{"compound": "Cs₂AuBr₇ (100) surface", "space_group": "I4/mmm, No. 139", "system": "d_slab = 15.9 Å", "method": "HSE06", "calculated band gap E_g [eV]": 2.1}
{"compound": "WRuNi₂", "space_group": "P4/mmm, No. 123", "method": "HSEsol", "calculated band gap E_g [eV]": 0.0}
{"compound": "Ca₂Au₃Zn₆ (10-10) surface", "space_group": "P-62m, No. 189", "system": "d_slab = 6.6 Å", "method": "r²SCAN", "calculated band gap E_g [eV]": 0.0}
{"compound": "TaAsTe", "space_group": "Immm", "system": "(100) surface, 5.4 Å film", "method": "HSE06", "calculated band gap E_g [eV]": 0.0}